Simulation summary

Zr_Hf defect at the head-to-tail 90° (011) domain wall in Pca21 Hf0.5Zr0.5O2, a twin that exchanges b and c, by the operation (a,c,b), cations ordered in planes that alternate along a, charge 0, defect at (0, 0, 0) of the non-polar parent's cell, one defect per 75 Å² of wall
functional: r2SCAN+rVV10
shortest zirconium bond at the most stable domain-wall position: 2.03 Å
Bader atomic charge of Zr in the minimum-energy configuration at the domain wall: 2.69 e
shortest Zr bond length in the preferred domain: 2.03 Å
AIM charge of Zr (Bader partitioning) in the domain of lowest energy: 2.69 e